Relaxed structures from a DFT study of the reaction SnH4(g) → SnH3* + H* (dissociative adsorption) at the two atoms of one dimer (bare Ge and bare Ge) on clean Si(001)-2×1

They can include metastable forms and reference structures, such as a clean host or a free molecule. Learned potentials proposed many of the starting structures, and made any amorphous part.

A slab (Ge2H36Si110Sn), relaxed in r2SCAN+rVV10 with the first 64 atoms held:
149
Lattice="15.3748 0 0 0 15.3748 0 0 0 25" pbc="T T F"
H 1.922 0.789 6
H 5.766 0.789 6
H 9.609 0.789 6
H 13.453 0.789 6
H 1.922 3.055 6
H 5.766 3.055 6
H 9.609 3.055 6
H 13.453 3.055 6
H 1.922 4.633 6
H 5.766 4.633 6
H 9.609 4.633 6
H 13.453 4.633 6
H 1.922 6.899 6
H 5.766 6.899 6
H 9.609 6.899 6
H 13.453 6.899 6
H 1.922 8.476 6
H 5.766 8.476 6
H 9.609 8.476 6
H 13.453 8.476 6
H 1.922 10.742 6
H 5.766 10.742 6
H 9.609 10.742 6
H 13.453 10.742 6
H 1.922 12.32 6
H 5.766 12.32 6
H 9.609 12.32 6
H 13.453 12.32 6
H 1.922 14.586 6
H 5.766 14.586 6
H 9.609 14.586 6
H 13.453 14.586 6
Si 1.922 1.922 6.968
Si 5.766 1.922 6.968
Si 9.609 1.922 6.968
Si 13.453 1.922 6.968
Si 1.922 5.766 6.968
Si 5.766 5.766 6.968
Si 9.609 5.766 6.968
Si 13.453 5.766 6.968
Si 1.922 9.609 6.968
Si 5.766 9.609 6.968
Si 9.609 9.609 6.968
Si 13.453 9.609 6.968
Si 1.922 13.453 6.968
Si 5.766 13.453 6.968
Si 9.609 13.453 6.968
Si 13.453 13.453 6.968
Si 0 1.922 8.327
Si 3.844 1.922 8.327
Si 7.687 1.922 8.327
Si 11.531 1.922 8.327
Si 0 5.766 8.327
Si 3.844 5.766 8.327
Si 7.687 5.766 8.327
Si 11.531 5.766 8.327
Si 0 9.609 8.327
Si 3.844 9.609 8.327
Si 7.687 9.609 8.327
Si 11.531 9.609 8.327
Si 0 13.453 8.327
Si 3.844 13.453 8.327
Si 7.687 13.453 8.327
Si 11.531 13.453 8.327
Si 3.879 0 9.692
Si 7.651 0 9.694
Si 11.579 0 9.674
Si 15.335 0 9.675
Si 3.881 3.843 9.674
Si 7.646 3.846 9.679
Si 11.568 3.844 9.695
Si 15.339 3.841 9.691
Si 3.877 7.687 9.691
Si 7.65 7.687 9.691
Si 11.577 7.687 9.674
Si 15.329 7.687 9.672
Si 3.881 11.531 9.674
Si 7.646 11.529 9.679
Si 11.568 11.531 9.695
Si 15.339 11.534 9.691
Si 1.909 0 10.945
Si 9.629 0 10.939
Si 1.934 3.845 10.946
Si 1.902 7.687 10.937
Si 9.626 7.687 10.936
Si 1.933 11.531 10.946
Si 9.595 3.85 10.952
Si 9.596 11.524 10.952
Si 13.457 0 11.127
Si 5.759 3.841 11.121
Si 13.454 7.687 11.126
Si 5.759 11.534 11.121
Si 5.764 0 11.155
Si 13.457 3.841 11.153
Si 5.763 7.687 11.15
Si 13.457 11.533 11.153
Si 1.924 1.922 12.272
Si 9.613 1.92 12.27
Si 1.918 5.767 12.263
Si 9.622 5.778 12.277
Si 1.918 9.609 12.263
Si 9.622 9.596 12.278
Si 1.924 13.453 12.272
Si 9.613 13.453 12.27
Si 5.761 1.934 12.548
Si 5.749 5.751 12.539
Si 13.462 5.774 12.543
Si 5.748 9.623 12.539
Si 13.463 9.601 12.542
Si 5.761 13.44 12.548
Si 13.459 1.908 12.55
Si 13.458 13.467 12.55
Si 0.111 1.812 13.806
Si 11.431 1.808 13.804
Si 3.739 2.038 13.809
Si 7.789 2.026 13.796
Si 7.781 5.631 13.768
Si 3.714 5.672 13.779
Si 0.11 5.893 13.803
Si 11.446 5.879 13.81
Si 0.111 9.481 13.804
Si 11.446 9.498 13.81
Si 3.714 9.704 13.779
Si 7.78 9.743 13.769
Si 3.739 13.337 13.808
Si 7.79 13.347 13.796
Si 0.11 13.561 13.806
Si 11.431 13.569 13.804
Si 2.866 0 14.538
Si 8.667 0 14.533
Si 10.558 3.848 14.514
Si 0.98 3.856 14.524
Si 0.98 11.518 14.524
Si 10.558 11.529 14.513
Ge 8.614 7.687 14.63
Si 2.929 7.688 14.715
Si 8.33 3.843 15.235
Si 3.203 3.862 15.246
Si 3.203 11.513 15.246
Si 8.331 11.531 15.236
Si 0.645 -0.001 15.262
Si 10.889 0.001 15.262
Si 0.59 7.686 15.316
Ge 11.007 7.689 15.435
H 6.283 7.68 15.965
H 3.482 7.692 16.338
Sn 5.087 7.666 17.187
H 5.013 6.222 18.076
H 5.03 9.084 18.121
